First-principles data

With PBEsol, we obtain for a Mn(Cu) center (site 1 of 3) in AuCu₆Sn₅ (P6̄m2, hexagonal) (substituted fraction x = 1/18) a substitution energy of 0.58 eV. Calculations on a V(S)[0] center (site 8 of 10) in TiSn₃NbS₁₀ (P3m1, trigonal) (45-atom supercell, referenced to the pure elements) with rVV10 yield an E_form of 1.87 eV. Calculations on a (101̄0)-oriented Zr₈NO₂ surface (P3̄m1, trigonal) (17.5 Å thin film) with HSE06 yield an average DOS within approximately ±0.2 eV of the Fermi level of 0.539 states/eV per atom. With HISS, we obtain for the (010) surface of Ca4AuAgN2 (Amm2) (7.0 Å film) an electron affinity (EA) of 2.97 eV. With PBEsol, we obtain for a neutral C interstitial in ScMnGe (P31m) (27-atom cell, from the pure elements) an E_form of 0.10 eV. Calculations on a (100)-oriented Y₃Pd₂ surface (P4/mbm, tetragonal) (3.8 Å thin film) with HSE06 yield a vacuum work function of 3.10 eV. With WC, we obtain for Y₂CuTe (Cmcm, orthorhombic) (remark: doubtful: it includes the strain energy of another functional's geometry) a ΔHf of -0.78 eV per atom. Calculations on a sheet of RhClI2 (C2/m) (1 layer) with r²SCAN+D3(BJ) yield a theoretical lowest direct band-gap energy E_dir of 1.596 eV. With HSE06, we obtain for N substituting for C (site 1 of 4) in Si8C7Ge (Amm2) (1 in 14) (remark: doubtful: it includes the strain energy of another functional's geometry) a substitution energy of -0.17 eV. Calculations on a Mg(Ti) center in TiCoNi₂Al₄ (P4/mmm, tetragonal) (substituted fraction x = 1/4) with HSE06 yield an average DOS within approximately ±0.4 eV of the Fermi level of 0.310 states/eV per atom. Calculations on Ta₄Cr₇Mo (C222₁, orthorhombic) (middle impurity pair) with PBEsol yield an average DOS within approximately ±0.4 eV of the Fermi level of 1.052 states/eV per atom and a pair binding energy (negative = bound) of -0.052 eV. With PBEsol, we obtain for a (112̄0)-oriented Hf₂GaN surface (R3̄m, rhombohedral) (4.8 Å thin film) a vacuum work function of 3.50 eV.